Computed values

compound & case & functional & remark & result \\
\hline
distorted, bare (100) slab of cubic TaN & surface Ta atom (bonded to 5 N, and to N of the adsorbate; 0.5 Å below the adsorbate-free surface's top heavy atom; one of 3 alike) beside intact adsorbed Zr(NEtMe)4, areal coverage of 0.65 per square nanometer & PBEsol ΔSCF on r²SCAN+rVV10 geometries & its lab check passed, but had no case like this; the thin slab distorts; the surface is metastable, as it has a lower form; the slab is probably too thin, so it may be 0.4 eV off; its calibration, in a metal, may not carry over & Ta 4f7/2 core-level binding energy (CLBE, Fermi-level reference, aligned to one measured peak) 23.78 eV \\
clean Ta(110) & surface Ta atom (bonded to H and 10 Ta, and to B of the adsorbate; 0.1 Å above the adsorbate-free surface's top heavy atom; one of 3 alike) beside the adsorbed product of the step BH3 → BH2* + H*, areal coverage of 0.81 per square nanometer & RPBE ΔSCF on r²SCAN+rVV10 geometries & its lab check passed, but had no case like this; the product may have lower forms & Ta 4f7/2 core-level binding energy (CLBE, Fermi-level reference, aligned to one measured peak) 21.91 eV; Ta 4f7/2 BE shift from the substrate signal 0.34 eV \\